Formula; Space group; Case; Functional; CBM depth below vacuum [eV]
hexagonal ordered W₀.₅Mo₀.₅Se₂ (0001); #187; Se-terminated, with W beneath, from the bulk band edges; HSE06 hybrid DFT; 3.84
BeCdSn2As4; I-4; (101) surface, ending in half a plane of Cd over As, from the bulk band edges; r2SCAN+rVV10; 4.36
Sr2CrNbO6; Fm-3m; (100) surface, ending in CrNbO4 over Sr2O2, from the bulk band edges; r2SCAN+U; 2.99
LaPdSbO6; P-31c; (10-10) surface, ending in half a plane of La2O4 over PdSb, from the bulk band edges; HSE06 hybrid DFT; 3.44
tetragonal silver tetrafluoroaurate (0 0 1); #140; terminated by a half layer of Ag, with 2 F beneath, from the bulk band edges; HSE06 hybrid DFT; 4.07
monoclinic In₂BaO₄ (0 1 1); #14; terminated by O (out of BaIn₂O₂), with BaIn₂O (out of BaIn₂O₂) and 2 O beneath, from the bulk band edges; HSE06 hybrid DFT; 3.25
orthorhombic BeZnSe₂ (1 1 0); #33; Zn-terminated, with Se beneath, from the bulk band edges; r2SCAN meta-GGA; 2.86
tetragonal ordered Mg₀.₂Hg₀.₄Cd₀.₄Se (1 0 0); #119; MgHg₂Cd₂Se₅-terminated, with MgHg₂Cd₂Se₅ beneath, from the bulk band edges; HSE06 hybrid DFT; 5.06
orthorhombic In₆Ba₄O₁₃ (1 0 0); #45; terminated by a half layer of O, with O beneath, from the bulk band edges; r2SCAN meta-GGA; 4.55
chalcopyrite silver thioaluminate (1 1 0); -; S-terminated, with AgAl beneath, from the bulk band edges; HSE06 hybrid DFT; 3.74
orthorhombic Hf₂N₂S (0 1 1); #71; N-terminated, with Hf beneath, from the bulk band edges; HSE06 hybrid DFT; 2.73
monoclinic Sr₆Se₅S (1 3 1); #12; Sr₆Se₅S-terminated, with Sr₆Se₅S beneath, from the bulk band edges; r2SCAN+rVV10; 2.18